Simulation summary

Ni2PTe2 (P63/mmc), Fe_Ni center, site fraction 1/12 / PBEsol+DMFT / largest local d moment surviving at long times in the paramagnet: 0.250 Bohr magnetons / maximum instantaneous local moment of a d shell: 1.639 Bohr magnetons
CrPt5 (Amm2), Mn_Cr center, site fraction 1/6 / DFT (PBEsol) / substitution energy: -0.30 eV
In3GaAl4Sb8 (Pm), V_Sb^× center (site 1 of 8), 32-atom simulation cell, with respect to the elemental phases / r2SCAN+D4 / ΔEf: 2.47 eV
La3Au2Ag3 (P31m), Pd_Au center, site fraction 1/6 / HSE06 hybrid DFT (remark: doubtful: it includes the strain energy of another functional's geometry) / substitution energy: -0.35 eV
MgPdAu6 (I4/mmm), (100) slab, film 10.0 angstroms in thickness / DFT (PBEsol) / work function φ: 4.88 eV
ScAgSe2 (R3m), As substituting for Se (6-fold site), 1 in 14 / PET-MAD-S 1.6 (machine-learned potential) / substitution energy: 1.42 eV
In2Ga2Te5S (Cm) / r2SCAN+D3(BJ) / conduction-band effective mass: 0.19 m₀
In4P2AsSb (P-4m2), Sn substituting for Sb, 1 in 4 / DFT (PBEsol) / calculated E_LUMO − E_HOMO: 0.000 eV
Ag8Cu (P-31m), (0001) surface, 20.8 Å film / r2SCAN meta-GGA / surface energy γ: 0.91 J/m^2
Sc3InC (R-3m), Ge_In center, site fraction 1/7 / DFT (PBEsol) / DOS within ~0.4 eV of EF: 0.280 states/eV per atom
Ta2W3Mo3 (Pmm2), Nb_Mo center (next to 4 Mo, 2 Ta and 2 W), site fraction 1/12 / PET-MAD-S 1.6 (machine-learned potential) / substitution energy: -0.04 eV
SrMnRhGe2 (I-4m2) / r2SCAN meta-GGA (remark: doubtful: it includes the strain energy of another functional's geometry) / ΔHf: -0.62 eV per atom
Ru8SiGe7 (R3) / optB86b-vdW (remark: doubtful: it includes the strain energy of another functional's geometry) / ΔHf: -0.28 eV per atom
MnB (manganese monoboride) (Cmcm), Be_Mn center, site fraction 1/12 / SevenNet-0 (machine-learned potential) / substitution energy: 0.37 eV
Au3CuIn (Pmmn), (001) slab, film 15.6 angstroms in thickness / r2SCAN+SOC / work function φ: 4.24 eV
Mg3Ni2Ga (Fd-3m), Ge substituting for Ga, 1 in 4 / HSEsol / DOS within ~0.4 eV of EF: 0.327 states/eV per atom
BaVAsO6 (P312), (11-20) slab, film 7.5 angstroms in thickness / r2SCAN meta-GGA / surface energy γ: 0.55 J/m^2
Zn2HfO4 (Imma), neutral Hf vacancy, 28-atom cell, from the pure elements / HSE06 hybrid DFT (remark: doubtful: it includes the strain energy of another functional's geometry) / ΔEf: 16.65 eV
NaZr2TiF11 (C2/m), Ti_i^× center, cell size N_atoms = 30 / PBEsol+DMFT / largest local d moment surviving at long times in the paramagnet: 1.965 Bohr magnetons / maximum instantaneous local moment of a d shell: 2.040 Bohr magnetons
Gd2O3 (gadolinia), thin (11-20)-oriented layer, thickness t ≈ 7 Å / HISS / conduction band minimum below the vacuum level: 1.17 eV
Rh4NiSi2 (R-3m), Al_Si center, site fraction 1/8 / HSE06 hybrid DFT (remark: doubtful) / total spin moment per cell: 7.03 Bohr magnetons / maximum local spin moment: 1.316 Bohr magnetons
Ir2RhAl8, thin (001)-oriented layer, roughly 11 angstroms thick, using the ordered phase's crystallographic axes, outermost aluminum atoms replaced by platinum / HSE06 hybrid DFT / calculated Eg: 0.00 eV
GaSe (gallium selenide) (P-6m2), Cr_Ga center (site 1 of 2), site fraction 1/16 / r2SCAN+D3(BJ) (remark: doubtful) / substitution energy: 1.41 eV
Pt2AgTe3 (P-3m1), V_Te^× center, 36-atom simulation cell, with respect to the elemental phases / PET-MAD-S 1.6 (machine-learned potential) / ΔEf: 2.47 eV